First-principles data

compound  space group  method  remark  result
Ir3Te6Se2  R-3  r²SCAN  -  largest atomic moment 0.12 μB; magnetisation 0.02 T; size of the spin polarisation at Fermi level 46 %
AuBe5-type Cu5Gd  -  r²SCAN  the magnetic order is undecided  largest atomic moment 7.06 μB; magnetisation 0.00 T; size of the spin polarisation at Fermi level 0.0 %; lead of parallel spins over the best other order -4 meV per magnetic atom